First-principles data

electron-attachment-induced cleavage of vapor-phase BCl2 into neutral BCl and the atomic chlorine anion
functional: PBE0-D3(BJ)//ωB97X-D3(BJ)
remark: not checked against measurements
0 K thermochemical limit for the reaction: 0.25 eV